Calculated properties

r2SCAN on HSE06 geometries run on alpha-quartz silica, nearest-neighbor Mg(Si)–C(O) pair, charge 0, spin 1, about C1 symmetry (remark: such values missed their lab check; the ground state is unsure; not corrected for spin contamination) finished: zero-field splitting D (spin-spin part only) = 26044 MHz, size of the zero-field splitting E (spin-spin part only) = 704 MHz
hybrid DFT (HSE06) run on zinc-blende silicon carbide, nearest-neighbor Vac(Si)–O(C) pair, 3C polytype, charge +1, spin 3/2, about C3v symmetry (remark: such values missed their lab check; a state with opposed spins is lower; not HSE06's ground state; not corrected for spin contamination) finished: zero-field splitting D (spin-spin part only) = 1432 MHz, size of the zero-field splitting E (spin-spin part only) = 0.00 MHz